Computed values

compound; space group; case; method; defect formation energy [eV]
B4 O7 Sr1; Pmn21, No. 31; V_Sr×, Sr-rich conditions; r2SCAN meta-GGA; 11.6
rubidium lithium vanadium sulfide Rb2LiVS4; Fddd, No. 70; v_Rb×, Rb-rich conditions; r²SCAN+rVV10; 4.3
Mo5Al22; Fdd2; neutral Mo vacancy, site 16b at 0.03 0.14 0.77, Mo-rich; r2SCAN meta-GGA; 2.8
magnesium tin nitride MgSnN2; Pna21, No. 33; V_Mg×, Mg-rich conditions; r2SCAN meta-GGA; 7.2
kotulskite (PdTe); P63/mmc; neutral Pd vacancy, Pd-rich; r2SCAN meta-GGA; 0.4
Ba1 Ge2 P2; P42mc, No. 105; V_P×, P-rich conditions; r2SCAN meta-GGA; 1.8
zinc beryllium selenide ZnBe2Se3; Cc, No. 9; V_Be×, 4a position, fractional coordinates -0.0, 0.42, 0.0, beryllium-rich environment; r2SCAN meta-GGA; 3.9
antiperovskite Co3ZnC; -; V_C×, C-rich conditions; r2SCAN meta-GGA; -0.2
Mo-Al compound Mo3Al8; C2/m, No. 12; V_Al×, 4i site at (0.46, 0, 0.18), Al-rich conditions; r2SCAN meta-GGA; 2.5
magnesium manganese telluride Mg3MnTe4; P-4m2, No. 115; V_Te×, Wyckoff position 2g (0, 0.5, 0.13), Te-rich limit; r²SCAN+rVV10; 3.9
InVO4; Cmcm; neutral In vacancy, In-rich; r2SCAN meta-GGA; 9.8
Al4 Cd1 S1 Sb4; R3m, No. 160; V_S×, S-rich conditions; r²SCAN+rVV10; 3.5
54R-ZnS; R3m; neutral Zn vacancy, site 3a at 0 0 0.81, Zn-rich; r2SCAN meta-GGA; 4.7
Au2TiAl; Fm-3m; neutral Au vacancy, Au-rich; r2SCAN meta-GGA; -0.2
wadeite-type Rb2SnSi3O9; -; V_Rb×, Rb-rich conditions; r2SCAN meta-GGA; 5.5
barium lutetium oxide Ba3Lu4O9; R3, No. 146; V_O×, Wyck. 9b, frac. coords. 0.11 0.76 0.47, O-rich environment; r2SCAN meta-GGA; 6.6
zinc vanadium oxide Zn2V3O8; C2/m, No. 12; v_V×, 2a position, fractional coordinates 0, 0, 0, vanadium-rich environment; r²SCAN+U; 4.9
silver magnesium indium fluoride Ag2MgInF7; Imma, No. 74; V_Mg×, Mg-rich conditions; r2SCAN meta-GGA; 9.6
ZnAlPS; R3m; neutral P vacancy, P-rich; r2SCAN meta-GGA; 4.8
La8 P1 S3 Te4; R-3m, No. 166; V_S×, S-rich conditions; r²SCAN+rVV10; 5.6
wurtzite GaP; P63mc, No. 186; V_Ga×, Ga-rich conditions; r2SCAN meta-GGA; 4.7
BaZnTe2O7; Ama2; neutral O vacancy, site 4b at 0.25 0.48 0.97, O-rich; r2SCAN meta-GGA; 2.3
ottemannite Sn2S3; -; V_S×, S-rich chemical potential, lattice site 4c, frac. coords. [0.28, 0.25, 0.71]; r²SCAN+rVV10; 1.7
LaNi3; R-3m; neutral La vacancy, site 6c at 0 0 0.14, La-rich; r2SCAN meta-GGA; 1.3